GGA-PBEsol predicts that Mg migration along the N-terminated Cu(111)/TiN(111) coincidence interface (periodic interface cell with 4:3 surface cells, 30° between the lattices, TiN strain -2.4% × -2.4%) (remark: the same calculation in r2SCAN missed its lab check; an idealized interface) has a segregation energy from the Cu lattice interior, most stable bulk site as reference (negative = stable segregation) of -1.02 eV.